DFT results

formula; space group; system; functional; remark; result
HfSi2GeO8; Cmm2, orthorhombic; at 4.5 GPa; DFT-PBEsol; doubtful: two programs disagree under PBEsol; lowest zone-center optical phonon frequency (negative if imaginary) 18.52 cm-1
LuZr3N4; Pm-3m; -; DFT-PBEsol; -; "Poisson's ratio (Voigt–Reuss–Hill average) 0.231; longitudinal acoustic velocity (polycrystalline average) 7.343 km/s; isotropic aggregate V_S 4.343 km/s; elastic Debye temperature θ_D 625.6 K"
NaAl2S3I; Cm, monoclinic; -; DFT-r2SCAN; -; static dielectric constant 6.6
SnGe3S8; P1; -; DFT-PBEsol; -; electron effective mass m* 0.41 m₀